HfZrO4 (hafnium zirconium oxide) (P-1) by r²SCAN → temperature coefficient of the valence band edge at 300 K (fixed lattice) 0.34 meV/K, ZPR_v at fixed lattice constants 266 meV, VB edge energy shift ΔEv at 300 K excluding lattice expansion 322 meV
wurtzite-stannite Cu2HgGeS4 by r²SCAN → temperature coefficient of the valence band edge at 300 K (fixed lattice) -0.02 meV/K, ZPR_v at fixed lattice constants 16 meV, VB edge energy shift ΔEv at 300 K excluding lattice expansion 6 meV